Computed values

LAK gives TiMoCu [P4/nmm] (remark: doubtful: it includes the strain energy of another functional's geometry) an E_form of -0.12 eV/atom.
MACE-MPA-0 (machine-learned potential) predicts that MgCu₄Sn [F-43m] has an E_form of -0.12 eV/atom.
GGA-PBEsol gives Al₂BP₂As [P3m1] an E_form of -0.27 eV/atom.
GGA-PBEsol predicts that LaHfNi₂ [Amm2] has an E_form of -0.27 eV/atom.
HSE gives Ba₂ScZrO₆ [Fm-3m] an E_form of -3.08 eV/atom.
r²SCAN predicts that MgSnS₂ [P3m1] has an E_form of -0.97 eV/atom.
vdW-DF-C09 gives CuBiW₂O₈ [P1] an E_form of -1.92 eV/atom.
PET-MAD-S 1.6+D3(BJ) (machine-learned potential) gives AsTeCl [P6₃mc] an E_form of -0.40 eV/atom.
r²SCAN gives Ge₅SSe₂Te₂ [R-3m] an E_form of -0.06 eV/atom.
PET-MAD-S 1.6 (machine-learned potential) gives SrZn₂MgGa [I4mm] an E_form of -0.25 eV/atom.
HSE gives HfZrVN₃ [P-6m2] (remark: doubtful: it includes the strain energy of another functional's geometry) an E_form of -1.39 eV/atom.
rVV10 gives P₂Se [P2₁/m] an E_form of 0.02 eV/atom.